an N dangling bond (backed by two Si) near the interface of Si3N4 on the polar faces of GaN, 3.3 Å into the amorphous Si3N4 from interface 2, the N face, (000-1), of GaN against Si3N4, total charge 0, reaction: N• + H2 → N-H + H by DFT (r2SCAN) (remark: one path at one site in one model; the released atom ends up bonded, not free; more than one step, with one saddle converged; only H's modes are counted; not checked against measurements) → forward-barrier shift from zero-point motion with hydrogen -0.078 eV, ΔE_ZPE‡ (forward, D) -0.055 eV, ZPE(transition state) − ZPE(final state) for hydrogen -0.296 eV, ZPE(transition state) − ZPE(final state) for deuterium -0.210 eV, zero-point energy contribution to ΔE of reaction, with hydrogen 0.218 eV, reaction-energy shift from zero-point motion for ²H 0.154 eV
the aqueous reaction H2O2 + Ti(OH)3(NHTi(OH)3) → Ti(OH)3(OOH) + Ti(OH)3(NH2), undissociated molecules at 1 mol/L in pure water, no explicit solvent by ωB97M-V/SMD//B3LYP-D4 (remark: checked against only a few measurements) → ΔG of reaction (25 °C) -76.8 kJ mol⁻¹, electronic reaction energy ΔE -67.2 kJ mol⁻¹
gas-phase reaction [Al(OSiMe3)3]2 → 2 Al(OSiMe3)3 by PBE0-D3(BJ) (remark: not checked against measurements) → 298 K dissociation enthalpy 307.6 kJ mol⁻¹, ΔS of reaction at T = 298 K and p = 1 bar 246 J/(mol K)
fluorinated m-HfO2(-111) with 18.3 F/nm², ligand transfer F* + SiCl4 → Cl* + SiFCl3, which hands Cl to a top Hf atom (originally bonded to 5 F and 3 O; already with 1 Cl in place of as many F), 1.31 nm² cell by ωB97M-V//r2SCAN+rVV10 (remark: r2SCAN+rVV10 missed its lab check on barriers; a higher saddle may lie on the way; the starting surface has a lower form; the surface is metastable, as it has a lower form) → activation barrier relative to the adsorbed state 1.16 eV, transition-state energy relative to the separated reactants 0.66 eV, transition-state energy relative to the adsorbed products 0.47 eV, overall energy barrier, desorption included (largest energy rise from any state to any later state) 1.75 eV
coincidence interface of RuAl(110) with Ti(0001), matched at 10:18 surface cells, rotated by 5.3°, Ti strained by -2.2% and -4.2% by DFT (PBEsol) (remark: not checked against measurements; an idealized interface; the partner is strained, as a thick film wouldn't be) → Wcl inside RuAl (interfacial RuAl layer stays attached) 4.37 J m-2
bare (111) facet of bixbyite-structured In2O3, ligand transfer O* + CCl4 → O-CCl3* + Cl*, which hands Cl to a top In atom (originally bonded to 5 O), 1.78 nm² cell by HSE06-D3(BJ)//r2SCAN+rVV10 (remark: not checked against measurements; a lower path may exist; the ligand ends on another atom) → activation barrier relative to the adsorbed state 0.89 eV, transition-state energy relative to the separated reactants 0.03 eV, reverse reaction barrier 3.12 eV, overall activation barrier (maximum energy increase from any state to a subsequent one) 0.89 eV
aqueous TaO(OH)2-OTaO(OH)2 + H2O2 reaction (Ta–O cleaved, etchant O–O bond preserved, Ta2O5 cluster model), 3 further explicit waters, etchant at 1 mol/L, a path on which the metal first binds the new group by ωB97M-V/C-PCM//B3LYP-D4 (remark: this method missed its lab check; the change with temperature is unreliable; the metal has fewer neighbors than in many solids, so may react far more easily than its film; the metal may hold too few waters; ωB97M-V's barriers on metals are below measured ones; forms with a further bridge, which can be much lower, were left out) → log10 of the per-bond transition state theory rate in s⁻¹ at 80 °C in 1 M etchant 2.8
the gas-phase reaction Mn(thd)2 → Mn(thd) + thd, thd: 2,2,6,6-tetramethyl-3,5-heptanedionato by a collision-limit estimate on ωB97M-V//PBE0-D3(BJ) (remark: not checked against measurements) → log10 of the upper limit to the high-pressure-limit rate constant (s⁻¹) at 200 °C -29.1, log10 of the upper limit to the high-pressure-limit rate constant (s⁻¹) at 300 °C -20.2, log10 of the upper limit to the high-pressure-limit rate constant (s⁻¹) at 400 °C -14.0
a-In–Ga–Zn–O with cation ratio In:Ga:Zn = 1:1:4, O atom (bonded to 2 In and 1 Ga; 3.45 Å from the defect) at interstitial H (charge +1; as a hydroxyl; nearest metals Zn at 2.3 Å, Zn at 2.5 Å, Zn at 2.5 Å, In at 2.6 Å and Ga at 2.7 Å) by DFT (r2SCAN) (remark: such values missed their lab check; a learned potential made the glass) → ¹⁷O QCC (C_Q) 4.46 MHz, EFG tensor asymmetry 0.32
scission of surface-bound Ir(CH2CHCH2)2(CH2CCH2) into surface-bound Ir(CH2CHCH2)2 and CH2CCH2 on Ir(211) by RPBE//rev-vdW-DF2 (remark: this method puts whole depositions too far uphill) → energy change of the surface reaction, each species adsorbed on its own -0.67 eV
gas-phase dissociative electron attachment e⁻ + GeMe3(SiMe3) → GeMe2(SiMe3)⁻ + CH3 by r2SCAN-D4//ωB97X-D3(BJ) (remark: not checked against measurements) → 0 K thermochemical threshold energy 1.74 eV
a-In–Ga–Zn–O with cation ratio In:Ga:Zn = 1:3:2, In atom (bonded to 6 O; 3.54 Å from the defect) at an O vacancy holding one H (charge +1; as H on metal; the missing O was bonded to 1 In and 2 Ga; nearest metals Ga at 1.9 Å, Ga at 1.9 Å, In at 2.7 Å, Zn at 3.4 Å and In at 3.5 Å) by HSE06 on r2SCAN geometries (remark: such values missed their lab check, which had only other elements; a learned potential made the glass) → ¹¹⁵In NMR quadrupolar coupling parameter C_Q 99 MHz
gas-phase dissociation AlMe(SiMe3)⁻ → Al(SiMe3) + CH3⁻ by ωB97M-V//ωB97X-D3(BJ) (remark: not checked against measurements) → ΔE_diss(0 K) 3.21 eV
atomic N adsorbed on bare NiAl(110), coverage 1.08 per nm² by rev-vdW-DF2 (remark: the same calculation in r2SCAN+rVV10 missed its lab check; a bond of the surface opens) → Ead (negative values indicate attraction to the surface) -5.57 eV, energy of adsorption from half an isolated N2 molecule -0.42 eV
F at an interstitial site in amorphous In-Ga-Zn oxide (In:Ga:Zn = 3:1:1 at. ratio), at a site where it rests at charge -1 as a fluoride ion, with F bonded to In at 2.23 Å, In at 2.35 Å, In at 2.52 Å, Fermi level at the conduction band minimum, against ½F2 by DFT (r2SCAN) (remark: a learned potential made the glass; not checked against measurements; one site in one model) → energy of formation for charge state -1 -3.05 eV
amorphous TaN with one added Ru atom, relaxed from the largest voids, mean over sites by DFT (r2SCAN) (remark: this method missed its lab check; a learned potential made the glass; some hops end in hardly any well; single hops understate the barrier to diffusion) → lowest hopping barrier (single jump) 1.61 eV, solution energy at the saddle point of the lowest-barrier hop, relative to bulk Ru 2.39 eV
Be + Tl system (two neutral atoms in free space), lowest electronic state found by scalar-relativistic r2SCAN → E(HOMO) at a distance of 0.15 Å -5.90 eV, E(HOMO) at a distance of 0.2 Å -5.86 eV, E(HOMO) at a distance of 0.25 Å -5.78 eV, E(HOMO) at a distance of 0.3 Å -5.54 eV, E(HOMO) at a distance of 0.35 Å -5.29 eV, E(HOMO) at a distance of 0.4 Å -5.16 eV
the reaction Ru(CH3C(CH)C(CH2)CH3)(CO)3* → Ru(CO)3* + CH3C(CH)C(CH2)CH3* on Ru(10-11) by rev-vdW-DF2 → TS Ru···C distance (bond cleavage) 2.91 Å, magnitude of the imaginary vibrational wavenumber at the saddle point, slab kept rigid 115 cm^-1, Bader charge on the adsorbate in the transition state (net) -1.49 e, zero-point vibrational energy correction to the forward reaction barrier -0.05 eV
gas-phase reaction SbH2(iPr) → SbH3 + propene by CCSD(T)//PBE0-D3(BJ) (remark: not checked against measurements) → reaction enthalpy at 298 K 90.1 kJ mol⁻¹
Mo(110) (clean surface), tetrakis(dimethylamido)molybdenum adsorbed on a full inhibitor layer of aniline (bound by aniline → C6H6N* + ½ H2; 2.6 per nm²), less one molecule per cell,, 1.54 nm² cell by r2SCAN+rVV10 (remark: not checked against measurements; its electronic state is in doubt) → molecular adsorption energy, E(surface + molecule) − E(surface) − E(molecule) -1.01 eV
neutral loss of PH3 on electron ionization of gaseous BH2(PH3) (products: BH2⁺ + PH3 + 2 e⁻) by r2SCAN-D4//ωB97X-D3(BJ) (remark: not checked against measurements) → 0 K thermochemical threshold energy 10.25 eV
slab of GaN(10-10) with one NH2 adsorbed at each top-layer Ga site and one H at each top-layer N site, etch step *NH + HCl(g) → Cl (on 1 Ga) + *NH-H (HCl splitting its H-Cl bond), 0.99 nm² cell by rev-vdW-DF2//r2SCAN+rVV10 (remark: not checked against measurements) → relative energy of the product (separated reactants = 0) 0.92 eV
SiH3N(CH3)2* → N(CH3)2* + SiH3* on TiSi(210) (Si-term., b < c < a) by optB88-vdW//rev-vdW-DF2 (remark: the same calculation in rev-vdW-DF2 missed its lab check) → activation barrier relative to the adsorbed reactant 0.56 eV, apparent activation barrier, referenced to the gas-phase reactant -1.04 eV
CHCHCHCHCH on Si-terminated h-MoSi2(10-11) by optB88-vdW//rev-vdW-DF2 (remark: the same calculation in rev-vdW-DF2 missed its lab check) → E_f (vs. CH4(g), H2(g)) 4.77 eV
substrate-free ZrO2 film 8 cation layers thick, cut parallel to the (110) plane of the tetragonal P42/nmc crystal, indexed on a 3.6 × 3.6 × 5.2 Å cell, with 2 × (O replaced by 2 F) on each face per 26 Å² cell by one-shot HSE06 on r2SCAN+rVV10 orbitals and geometries (remark: not checked against measurements; it may have no barrier to the lower form; only metastable) → γ_surf (mean of both faces, relative to the crystal and free HF and H2O at 0 K) -1.37 J m-2, energy with respect to the bulk monoclinic (P21/c) phase and isolated HF and H2O molecules at 0 K -187.1 meV per cation, total-energy change per oxygen atom of the bare film replaced by 2 F, with uptake of HF and release of H2O (exothermic if negative) -2.531 eV, change in ionization potential relative to the bare film (from the bulk VBM, averaged over both surfaces) 0.08 eV
an isolated pair of neutral Cl and Cr atoms, lowest electronic state found, head-on collision, by centre-of-mass energy by scalar-relativistic ωB97M-V (remark: not checked against measurements) → r_min(E = 1 eV) 1.633 Å, r_min(E = 3 eV) 1.565 Å, r_min(E = 10 eV) 1.409 Å, r_min(E = 30 eV) 1.188 Å, r_min(E = 100 eV) 0.914 Å, r_min(E = 300 eV) 0.699 Å
gas-phase dissociation SiF2(NEt2) → SiF(NEt2) + F by r2SCAN-D4//ωB97X-D3(BJ) (remark: not checked against measurements) → ΔE_diss(0 K) 4.74 eV
Pt(C2H4)(CO)2⁻ + CO channel of dissociative attachment to Pt(C2H4)(CO)3 in the gas phase by B2GP-PLYP-D3(BJ)//ωB97X-D3(BJ) (remark: not checked against measurements) → 0 K thermochemical threshold energy -0.10 eV
a-InGaZnO4 at a low density of 5.53 g/cm³, defect-free by LAK on r2SCAN geometries (remark: such values missed their lab check; a learned potential made the glass) → mean size of the quadrupole coupling C_Q of ⁶⁷Zn (highest of 8 quenched samples) 27.2 MHz, scatter (1σ) of the mean size of the quadrupole coupling C_Q of ⁶⁷Zn (over 8 quenched samples) 1.8 MHz, mean size of the quadrupole coupling C_Q of ⁷¹Ga (mean over 8 quenched samples) 16.3 MHz, mean size of the quadrupole coupling C_Q of ⁷¹Ga (lowest of 8 quenched samples) 14.5 MHz, mean size of the quadrupole coupling C_Q of ⁷¹Ga (highest of 8 quenched samples) 17.6 MHz, scatter (1σ) of the mean size of the quadrupole coupling C_Q of ⁷¹Ga (over 8 quenched samples) 1.0 MHz
amorphous In-Ga-Zn oxide (In:Ga:Zn = 2:2:1), In atom (bonded to 6 O; to 4 O without the defect; 2.77 Å from the defect) at interstitial H (charge -1; as a hydroxyl; nearest metals Zn at 2.4 Å, Zn at 2.5 Å, In at 2.8 Å, In at 2.9 Å and In at 2.9 Å) by LAK on r2SCAN geometries (remark: such values missed their lab check, which had only other elements; a learned potential made the glass; metals trap two of the electrons, and in HSE06 such forms are almost never as stable as charge +1; includes a lasting rearrangement of the glass) → ¹¹⁵In NMR quadrupolar coupling parameter C_Q -338 MHz
8-formula-unit anatase TiO2 cell containing 2 substitutional Ga_Ti and 2 interstitial Li_i, lowest arrangement found, stress-free by r2SCAN+rVV10 (remark: this method missed its lab check; functionals give different forms of the rutile cell; these methods wrongly put other TiO2 phases below rutile) → energy relative to rutile -46.5 meV per formula unit
gaseous Ir(hfac)(C2H4)⁺, doublet, cation of: (ethylene)(hexafluoroacetylacetonato)iridium by ωB97X-D3(BJ) → net atomic charge of iridium in the Hirshfeld scheme 0.62 e, Hirshfeld charge on the hexafluoroacetylacetonato ligand 0.12 e, total Hirshfeld charge of the C2H4 fragment 0.26 e, spin population (Hirshfeld) of the iridium atom 0.96, Hirshfeld spin population on the hexafluoroacetylacetonato ligand 0.02, Hirshfeld spin population on the ethylene ligand 0.02